DFT results

Formula & Symmetry & Method & Result \\
\hline
Ca2Ge3MgNi4 & P-4m2, #115 & DFT (r2SCAN) & unscreened plasma energy of free electrons 4.42 eV; least unscreened plasma energy over polarisations 3.79 eV; lowest plasmon 15.15 eV; plasmonic quality −ε1/ε2 at 633 nm 0.61; sunlight absorbed by an opaque piece 36 %; daylight through a 10 nm film 39 % \\
O7RaU2 & I41/amd, #141 & DFT (r2SCAN) & hole mass (in the ab plane) 5.7 m_e \\